First-principles data

crystal  space group  functional  electrons per atom (filled shells, Th 6d)  electrons per atom (filled shells, Th 5f)  band centre from the valence band top (filled shells, Th 5f) [eV]  electrons per atom (filled shells, As 4s)  band centre from the valence band top (filled shells, As 4s) [eV]  electrons per atom (filled shells, As 4p)
Th3As4  I-43d  r²SCAN+rVV10  2.5  0.6  -1.42  1.5  -10.07  3.6